{"formula": "SnON", "sg": "C2/m", "xc": "r2SCAN+rVV10 shifted to the HSE06 gap", "refractive index at long wavelengths": 2.14, "electronic permittivity": 4.57, "refractive index at 589 nm": 2.28, "birefringence at long wavelengths": 0.170, "birefringence at 589 nm": 0.241, "Abbe number": 9.2}
{"formula": "monoclinic Mn1 O4 P1", "sg": "C2/c, monoclinic", "experiment": "Mn1 O4 P1 (purpurite, Pnma): refractive index = 1.92 (single crystal, at 589 nm, greatest principal value), size of the birefringence = 0.07 (at 589 nm)", "xc": "r2SCAN+U shifted to the HSE06 gap", "refractive index at long wavelengths": 1.76, "electronic permittivity": 3.09, "refractive index at 589 nm": 1.81, "birefringence at long wavelengths": 0.174, "birefringence at 589 nm": 0.203, "Abbe number": 16}